Calculated properties

AlN(0001) with 0.75 F per top-layer Al atom, C atom (bonded to H and 2 C) of intact adsorbed acetylacetone (enol), at a coverage of 1.00/nm² by PBEsol ΔSCF on r2SCAN+rVV10 geometries (remark: its lab check passed, but had no case like this; the slab has an unscreened polarization field; the slab's own field lowers the top's lines by roughly 0.55 eV against the substrate's; a bond of the surface opens) -> core-level C 1s binding energy (from the vacuum level of the adsorbate-free surface, calibrated to one measured line) 290.92 eV